Simulation summary

compound	case	theory	length of the new Cl-Al bond in the product [Å]
alpha-AlF3 (01-12) slab with one surplus AlF3 formula unit on the surface	ligand transfer F* + BCl3 → Cl* + BFCl2, which hands Cl to the added Al atom (originally bonded to 5 F), 1.92 nm² supercell	r2SCAN+rVV10	2.06